Formula & Case & Method & Remark & Quadrupole coupling C_Q of ¹⁷O [MHz] \\
\hline
amorphous InGaZnO4 of low density (5.24 g/cm³) & O atom (bonded to 2 In and 1 Ga; 4.00 Å from the defect) at an O vacancy (charge +2; the missing O was bonded to 1 In and 3 Zn; nearest metals In at 2.2 Å, Zn at 2.3 Å, Zn at 2.4 Å, Zn at 2.5 Å and Ga at 3.6 Å) & LAK on r2SCAN geometries & such values missed their lab check; a learned potential made the glass; includes a lasting rearrangement of the glass & 1.95 \\